Calculated properties

PdAl (P213), Ag substituting for Pd, 1 in 16
functional: MACE-MPA-0 (machine-learned potential)
substitution energy: 1.62 eV

CsTe4 (P21/c, No. 14), antimony incorporated on the tellurium sublattice (site 3 of 4), 1/32 substitution
functional: r²SCAN
lattice constant a: 8.158 Å
lattice constant b: 7.288 Å
lattice constant c: 14.18 Å
mean distance from the doped site to its 5 nearest neighbours: 3.112 Å
change in volume per atom: -1.342 %